Calculated properties

Compound  Case  Functional  Back bonds broken per computational cell
Si(110), with one H on each top Si atom, after replacing 2.4 H per nm² by Cl  1.25 nm² cell  r2SCAN+rVV10  0.0
hydroxylated m-HfO2(001) (7.6 bridging OH nm⁻²) after exchange of 3.8 OH nm⁻² for Cl  1.05 nm^2 surface supercell  r2SCAN+rVV10  0.0
TiO2 (anatase) (101) surface, clean before treatment, with O loss of 0.9 atoms/nm² compensated by 2 Cl per lost O  1.16 nm^2 surface supercell  r2SCAN+rVV10  0.0
initially bare Al(111), after adsorbing 7.3 O per nm²  0.83 nm² cell  r2SCAN+rVV10  0.0